Ti2TaMo3 in P3m1, No. 156, (11-20)-oriented surface, film 6.8 angstroms in thickness by HSE06 → calculated VBM–CBM gap 0.00 eV
In4Al3As2Sb5 in Cm, No. 8, Pb atom occupying an In lattice site (site 3 of 4), on 1 of 12 sublattice sites by r²SCAN → a 7.682 Å, lattice constant b 4.432 Å, c 25.65 Å, average distance from the impurity site to the 4 nearest atoms 2.923 Å, volume change per atom 0.935 %
BaSrMn2F12 in R-3m by SOGGA11 (remark: doubtful) → harmonic mean of the directional hole effective masses 6.813 m0
Rb2PdF3Br in Amm2, No. 38, (110)-oriented surface, film 5.4 angstroms in thickness by HISS (remark: doubtful: the cells may differ in a second way, such as a distortion that only some of them made, so their differences needn't come from the stated change) → E_vac − E_CBM 2.40 eV
Al2Ga3Sb3Se3 in Pmm2, No. 25 by PET-OMat-S (machine-learned potential) → heat of formation -0.34 eV/atom
Zr2MoSi6 in C222, No. 21, (001)-oriented surface, film 6.7 angstroms in thickness by r²SCAN → average nearest-neighbour interatomic distance 2.575 Å, distance between the top and bottom atomic planes of the slab 4.638 Å, shortest interatomic distance 2.532 Å
Y8O5N in C222, No. 21 by TM (remark: doubtful: it includes the strain energy of another functional's geometry) → ΔH_mix relative to Y4N3 (I4/mmm) and Y4O3 (I4/mmm) -13.54 meV atom⁻¹
AgCdAlTe3 in Cm, No. 8, (010)-oriented surface, film 11.1 angstroms in thickness by r2SCAN+D4 → calculated VBM–CBM gap 1.78 eV
Rb2NiF5 in P4/mmm, No. 123, Ba atom occupying a Rb lattice site, on 1 of 8 sublattice sites by r²SCAN → net spin magnetization integrated over the cell 5 μ_B, max. atomic spin moment ms 1.143 μ_B
MgVN2 in R-3m, No. 166, (11-20)-oriented surface, film 8.7 angstroms in thickness by HSE06 → magnetic moment 0.25 μ_B/atom
NbMoS3Se in Cm, No. 8, 2D sheet, number of layers: 2 by rVV10 → average nearest-neighbour interatomic distance 2.480 Å, out-of-plane distance between the outermost atoms 9.729 Å, avg. interlayer spacing 6.222 Å
KCNSe in P2_1/c, No. 14, (010)-oriented surface, film 7.5 angstroms in thickness by r²SCAN → VBM depth below vacuum 5.80 eV
CuAsSe in Pnma, neutral Cu vacancy, 24-atom cell, from the pure elements by HSE06 (remark: doubtful: it includes the strain energy of another functional's geometry) → E_form 0.78 eV
Y2ZrO5 in C2/c, No. 15, neutral Zr antisite on the Y site, 32-atom cell, chemical potentials of the pure elements by HSE06 (remark: doubtful: it includes the strain energy of another functional's geometry) → E_form 2.50 eV
TaTiNi10 in C2/m, No. 12 by HSE06 → heat of formation -0.15 eV/atom
YGa3 in Pm-3m, No. 221, (111)-oriented surface, film 9.7 angstroms in thickness by PET-OMAD-S (machine-learned potential) → E_surf 0.96 J/m^2
LaY3HfZr3O14 in R-3m by GGA-PBEsol → electron effective mass m* 0.72 m0
chalcopyrite zinc tin antimonide, Li atom occupying a Zn lattice site, on 1 of 8 sublattice sites by MS0 → calculated HOMO-LUMO gap 0.000 eV
silver tantalate in P4/mbm, No. 127, (100)-oriented surface, film 8.3 angstroms in thickness by HSE06 → E_surf 1.02 J/m^2
ordered Mg0.25Cd0.5Zn0.25Se in P3m1, No. 156 by HSE06 → heat of formation -0.94 eV/atom
TiSn3S8 in P2/m, No. 10, 2D sheet, 1 monolayer by rev-vdW-DF2 → harmonic mean of the directional hole effective masses 0.319 m0
YSc2In3N6 in P4mm, No. 99, neutral In antisite on the Y site, 48-atom cell, chemical potentials of the pure elements by LDA (remark: doubtful: it includes the strain energy of another functional's geometry) → E_form 4.20 eV
BaSI in C2/m, (010) surface, 6.4 Å film by HSEsol+SOC (remark: doubtful: it includes the strain energy of another functional's geometry) → E_surf 0.23 J/m^2
V6RhCo in Pm-3, Ni substituting for Co, 1 in 4 by HSE06 → substitution energy E_sub -0.30 eV